Calculated properties

K2MgSbI in P63/mmc by optB86b-vdW → calculated band gap 1.36 eV
lanthanum nickel manganese oxide in C2/m, #12 by r²SCAN+U → calculated band gap 1.73 eV; vs measured: La2NiMnO6 (phase not stated): band gap 1.08 eV (direct)
Lu2Bi2Hf3S12 in C2/m by HSE06 hybrid DFT → calculated band gap 2.04 eV
Mn2Br3Cl3 in R3 by HSE06 hybrid DFT → calculated band gap 0.98 eV
RbK3Pt2C4 in P21/m, #11 by r²SCAN+rVV10 → calculated band gap 1.07 eV
Sr2H3I in P-3m1 by r2SCAN meta-GGA → calculated band gap 2.65 eV
LiMn3O6 in C2/m, #12 by r²SCAN+U → calculated band gap 1.58 eV
Mg4H(BH4)7 in C2, #5 by an optimally tuned hybrid → calculated band gap 10.14 eV